[r2SCAN + harmonic transition-state theory] tetragonal Ta4N5 (space group I4/m), O_i diffusion, H2O/H2 atmosphere with 1 bar of each gas, along the fastest direction [001], extrapolated from the dilute regime assuming no compound forms (remark: not checked against measurements): log₁₀ of the permeability Φ (atoms m⁻¹ s⁻¹) at 100 °C = -46.0, log₁₀ of the permeability Φ (atoms m⁻¹ s⁻¹) at 400 °C = -16.5, log₁₀ of the permeability Φ (atoms m⁻¹ s⁻¹) at 800 °C = -2.7
[RPBE + harmonic transition-state theory on rescaled r2SCAN geometries and vibrations] cubic platinum (space group Fm-3m), P_i diffusion, PH3 and H2 partial pressures of 1 bar each, dilute-solution approximation, compound formation neglected (remark: not checked against measurements; run without spin, though r2SCAN would give the crystal moments; the small cell strains the saddle, raising its energy): log₁₀ of the permeability Φ (atoms m⁻¹ s⁻¹) at 100 °C = 2.3, log₁₀ of the permeability Φ (atoms m⁻¹ s⁻¹) at 400 °C = 11.5
[r2SCAN+rVV10 + harmonic transition-state theory on rescaled r2SCAN geometries and vibrations] trigonal tantalum hemicarbide (space group P-3m1), N_i diffusion, 1 bar N2 atmosphere, fastest transport direction, lying in the (001) plane, ideal dilute solution assumed, compound formation excluded (remark: not checked against measurements; one saddle of the network is mostly a move of host atoms, with an assumed prefactor; beyond the dilute limit, so only a formal value): log₁₀ of the permeability Φ (atoms m⁻¹ s⁻¹) at 100 °C = 0.5, log₁₀ of the permeability Φ (atoms m⁻¹ s⁻¹) at 400 °C = 8.2, log₁₀ of the permeability Φ (atoms m⁻¹ s⁻¹) at 800 °C = 11.8
[r2SCAN+rVV10 + harmonic transition-state theory on rescaled r2SCAN geometries and vibrations] cubic tungsten mononitride (space group Pm-3m), S_i diffusion, S on the N sublattice in equilibrium, displaced N ejected, ambient 1 bar H2S plus 1 bar H2, dilute-limit, compound formation neglected (remark: not checked against measurements; the lowest interstitial has a host atom off its site, which may take a high barrier to reach; in the undisturbed crystal it would dissolve less, bind to vacancies more strongly and perhaps move faster; one saddle of the network is mostly a move of host atoms, with an assumed prefactor; a lower path may have been missed): log₁₀ of the permeability Φ (atoms m⁻¹ s⁻¹) at 100 °C = -82.7, log₁₀ of the permeability Φ (atoms m⁻¹ s⁻¹) at 400 °C = -37.2, log₁₀ of the permeability Φ (atoms m⁻¹ s⁻¹) at 800 °C = -16.0
[RPBE + harmonic transition-state theory on rescaled r2SCAN geometries and vibrations] trigonal Ni2Al3 (space group P-3m1), Br_i diffusion, Br on the Ni site with that Ni atom displaced, fastest direction, in the (001) plane, 1 bar each of HBr and H2, dilute limit, no compound formation (remark: not checked against measurements; the lowest interstitial has a host atom off its site, which may take a high barrier to reach; one saddle of the network is mostly a move of host atoms, with an assumed prefactor; reaching this path from the most stable site may cost more): log₁₀ of the permeability Φ (atoms m⁻¹ s⁻¹) at 100 °C = -45.6, log₁₀ of the permeability Φ (atoms m⁻¹ s⁻¹) at 400 °C = -17.7, log₁₀ of the permeability Φ (atoms m⁻¹ s⁻¹) at 800 °C = -4.7
[PBEsol + harmonic transition-state theory on rescaled r2SCAN geometries and vibrations] ZrB2 (space group P6/mmm), Cl migration by the interstitial mechanism, in the fastest direction, along [001], under 1 bar of Cl2, as if the solution stayed dilute and no compound formed (remark: not checked against measurements): log₁₀ of the permeability Φ (atoms m⁻¹ s⁻¹) at 100 °C = -141.7, log₁₀ of the permeability Φ (atoms m⁻¹ s⁻¹) at 400 °C = -70.6, log₁₀ of the permeability Φ (atoms m⁻¹ s⁻¹) at 800 °C = -37.7
[RPBE + harmonic transition-state theory on rescaled r2SCAN geometries and vibrations] hexagonal molybdenum phosphide (space group P-6m2), Cl_i diffusion, chlorine substitutes for and ejects a lattice phosphorus atom during migration, along [001], where diffusion is fastest, exposed to Cl2 gas at 1 bar, hypothetical dilute solid solution with no compound formed (remark: not checked against measurements; the small cell strains the saddle, raising its energy; one saddle of the network is mostly a move of host atoms, with an assumed prefactor; reaching this path from the most stable site may cost more): log₁₀ of the permeability Φ (atoms m⁻¹ s⁻¹) at 100 °C = -105.1, log₁₀ of the permeability Φ (atoms m⁻¹ s⁻¹) at 400 °C = -50.2, log₁₀ of the permeability Φ (atoms m⁻¹ s⁻¹) at 800 °C = -24.7
[r2SCAN + harmonic transition-state theory] IrSi (space group Pnma), Br migration by the interstitial mechanism, at rest Br takes a site of Si and pushes that atom out, in the fastest direction, along [010], under 1 bar each of HBr and H2, as if the solution stayed dilute and no compound formed (remark: not checked against measurements; the lowest interstitial has a host atom off its site, which may take a high barrier to reach; the small cell strains the interstitial, raising its energy; the small cell strains the saddle, raising its energy): log₁₀ of the permeability Φ (atoms m⁻¹ s⁻¹) at 100 °C = -90.1, log₁₀ of the permeability Φ (atoms m⁻¹ s⁻¹) at 400 °C = -42.4, log₁₀ of the permeability Φ (atoms m⁻¹ s⁻¹) at 800 °C = -20.2
[PBEsol + harmonic transition-state theory on rescaled r2SCAN geometries and vibrations] orthorhombic dimolybdenum carbide (space group Pbcn), Cl_i diffusion, along [001], where transport is fastest, 1 bar Cl2 atmosphere, treated as an ideal dilute solution without compound formation (remark: not checked against measurements; the lowest interstitial has a host atom off its site, which may take a high barrier to reach; in the undisturbed crystal it would dissolve less, bind to vacancies more strongly and perhaps move faster; the small cell strains the saddle, raising its energy; one saddle of the network is mostly a move of host atoms, with an assumed prefactor; reaching this path from the most stable site may cost more): log₁₀ of the permeability Φ (atoms m⁻¹ s⁻¹) at 100 °C = -56.8, log₁₀ of the permeability Φ (atoms m⁻¹ s⁻¹) at 400 °C = -24.0, log₁₀ of the permeability Φ (atoms m⁻¹ s⁻¹) at 800 °C = -8.7
[PBEsol + harmonic transition-state theory on rescaled r2SCAN geometries and vibrations] hexagonal tantalum disilicide (space group P6222), P_i diffusion, phosphorus substitutes for and ejects a lattice silicon atom during migration, along [001], where diffusion is fastest, exposed to P2 gas at 1 bar, hypothetical dilute solid solution with no compound formed (remark: not checked against measurements; one saddle of the network is mostly a move of host atoms, with an assumed prefactor): log₁₀ of the permeability Φ (atoms m⁻¹ s⁻¹) at 100 °C = -30.3, log₁₀ of the permeability Φ (atoms m⁻¹ s⁻¹) at 400 °C = -9.2, log₁₀ of the permeability Φ (atoms m⁻¹ s⁻¹) at 800 °C = 0.7
[PBEsol + harmonic transition-state theory on rescaled r2SCAN geometries and vibrations] cubic hafnium mononitride (space group Fm-3m), P_i diffusion, P on the N sublattice in equilibrium, displaced N ejected, ambient 1 bar PH3 plus 1 bar H2, dilute-limit, compound formation neglected (remark: not checked against measurements; the small cell strains the interstitial, raising its energy; the small cell strains the saddle, raising its energy): log₁₀ of the permeability Φ (atoms m⁻¹ s⁻¹) at 100 °C = -101.1, log₁₀ of the permeability Φ (atoms m⁻¹ s⁻¹) at 400 °C = -45.6, log₁₀ of the permeability Φ (atoms m⁻¹ s⁻¹) at 800 °C = -19.8
[r2SCAN+rVV10 + harmonic transition-state theory on rescaled r2SCAN geometries and vibrations] cubic palladium (space group Fm-3m), I_i diffusion, at 1 bar I2, assuming a dilute solution and no compound formation (remark: not checked against measurements; run without spin, though r2SCAN would give the crystal moments; the small cell strains the interstitial, raising its energy; the small cell strains the saddle, raising its energy; one saddle of the network is mostly a move of host atoms, with an assumed prefactor): log₁₀ of the permeability Φ (atoms m⁻¹ s⁻¹) at 100 °C = -45.2, log₁₀ of the permeability Φ (atoms m⁻¹ s⁻¹) at 400 °C = -16.8, log₁₀ of the permeability Φ (atoms m⁻¹ s⁻¹) at 800 °C = -3.6
[r2SCAN + harmonic transition-state theory] CoSi2 (space group Fm-3m), F migration by the interstitial mechanism, under 1 bar of F2, as if the solution stayed dilute and no compound formed (remark: not checked against measurements; reaching this path from the most stable site may cost more; beyond the dilute limit, so only a formal value): log₁₀ of the permeability Φ (atoms m⁻¹ s⁻¹) at 100 °C = 5.8, log₁₀ of the permeability Φ (atoms m⁻¹ s⁻¹) at 400 °C = 11.5, log₁₀ of the permeability Φ (atoms m⁻¹ s⁻¹) at 800 °C = 14.2
[r2SCAN + harmonic transition-state theory] cubic cobalt aluminide (space group Pm-3m), P_i diffusion, PH3 and H2 partial pressures of 1 bar each, dilute-solution approximation, compound formation neglected (remark: not checked against measurements; run without spin, though r2SCAN would give the crystal moments; the small cell strains the interstitial, raising its energy; the small cell strains the saddle, raising its energy): log₁₀ of the permeability Φ (atoms m⁻¹ s⁻¹) at 100 °C = -64.5, log₁₀ of the permeability Φ (atoms m⁻¹ s⁻¹) at 400 °C = -25.6, log₁₀ of the permeability Φ (atoms m⁻¹ s⁻¹) at 800 °C = -7.4
[r2SCAN + harmonic transition-state theory] cubic elemental silver (space group Fm-3m), N_i diffusion, NH3 and H2 partial pressures of 1 bar each, dilute-solution approximation, compound formation neglected (remark: this method missed its lab check on diffusivities): log₁₀ of the permeability Φ (atoms m⁻¹ s⁻¹) at 100 °C = -36.4, log₁₀ of the permeability Φ (atoms m⁻¹ s⁻¹) at 400 °C = -9.4, log₁₀ of the permeability Φ (atoms m⁻¹ s⁻¹) at 800 °C = 3.3
[r2SCAN + harmonic transition-state theory] hexagonal titanium (space group P63/mmc), N_i diffusion, 1 bar N2 atmosphere, fastest transport direction, lying in the (001) plane, ideal dilute solution assumed, compound formation excluded (remark: this method missed its lab check on diffusivities; beyond the dilute limit, so only a formal value): log₁₀ of the permeability Φ (atoms m⁻¹ s⁻¹) at 100 °C = 42.2, log₁₀ of the permeability Φ (atoms m⁻¹ s⁻¹) at 400 °C = 31.7, log₁₀ of the permeability Φ (atoms m⁻¹ s⁻¹) at 800 °C = 26.9
[r2SCAN + harmonic transition-state theory] cubic tantalum metal (space group Im-3m), Br_i diffusion, HBr and H2 partial pressures of 1 bar each, dilute-solution approximation, compound formation neglected (remark: not checked against measurements): log₁₀ of the permeability Φ (atoms m⁻¹ s⁻¹) at 100 °C = -51.0, log₁₀ of the permeability Φ (atoms m⁻¹ s⁻¹) at 400 °C = -20.8, log₁₀ of the permeability Φ (atoms m⁻¹ s⁻¹) at 800 °C = -6.8
[r2SCAN + harmonic transition-state theory] cubic tungsten (space group Pm-3n), Br_i diffusion, HBr and H2 partial pressures of 1 bar each, dilute-solution approximation, compound formation neglected (remark: not checked against measurements; the small cell strains the saddle, raising its energy): log₁₀ of the permeability Φ (atoms m⁻¹ s⁻¹) at 100 °C = -125.6, log₁₀ of the permeability Φ (atoms m⁻¹ s⁻¹) at 400 °C = -62.2, log₁₀ of the permeability Φ (atoms m⁻¹ s⁻¹) at 800 °C = -32.6
[PBEsol + harmonic transition-state theory on rescaled r2SCAN geometries and vibrations] cubic vanadium monocarbide (space group Fm-3m), B_i diffusion, B2H6 and H2 partial pressures of 1 bar each, dilute-solution approximation, compound formation neglected (remark: not checked against measurements; run without spin, though r2SCAN would give the crystal moments; beyond the dilute limit, so only a formal value): log₁₀ of the permeability Φ (atoms m⁻¹ s⁻¹) at 800 °C = 9.0
[r2SCAN + harmonic transition-state theory] hexagonal Ta2AlC (space group P63/mmc), Cl_i diffusion, 1 bar Cl2 atmosphere, fastest transport direction, lying in the (001) plane, ideal dilute solution assumed, compound formation excluded (remark: not checked against measurements): log₁₀ of the permeability Φ (atoms m⁻¹ s⁻¹) at 100 °C = -44.5, log₁₀ of the permeability Φ (atoms m⁻¹ s⁻¹) at 400 °C = -16.8, log₁₀ of the permeability Φ (atoms m⁻¹ s⁻¹) at 800 °C = -3.9
[PBEsol + harmonic transition-state theory on rescaled r2SCAN geometries and vibrations] tetragonal tungsten disilicide (space group I4/mmm), P_i diffusion, P kicks out Si and occupies its site en route, parallel to [001], the direction of fastest transport, in 1 bar PH3 + 1 bar H2, dilute-solution approximation, ignoring compound precipitation (remark: not checked against measurements; reaching this path from the most stable site may cost more): log₁₀ of the permeability Φ (atoms m⁻¹ s⁻¹) at 100 °C = -75.0, log₁₀ of the permeability Φ (atoms m⁻¹ s⁻¹) at 400 °C = -31.0, log₁₀ of the permeability Φ (atoms m⁻¹ s⁻¹) at 800 °C = -10.5